HSE06 on r2SCAN geometries predicts that an O atom (of a hydroxyl; neighbours Zn at 1.95 Å (which has 4 O), Zn at 2.24 Å (5 O), In at 2.25 Å (6 O); H at 0.967 Å; 0.97 Å from the defect) at interstitial H (charge -1; as a hydroxyl; nearest metals Zn at 2.4 Å, Zn at 2.4 Å, In at 2.5 Å, Ga at 2.6 Å and In at 2.6 Å) in amorphous InGaZnO4 cooled from the melt at 270 K/ps (remark: such values missed their lab check; a learned potential made the glass; metals trap two of the electrons, and in HSE06 such forms are almost never as stable as charge +1) has a nuclear quadrupole coupling constant C_Q of ¹⁷O of -6.23 MHz and an EFG tensor asymmetry of 0.28.